First-principles data

crystal, space group, system, functional, remark, surface energy [J/m^2]
Ta₂Se, P4/nmm, "(1 0 0) facet, d_slab = 6.7 Å", RPBE, doubtful: it includes the strain energy of another functional's geometry, 1.82
BaCd₂P₂, P3̄m1, "(112̄0) facet, d_slab = 4.5 Å", PBEsol, doubtful: it includes the strain energy of another functional's geometry, 0.63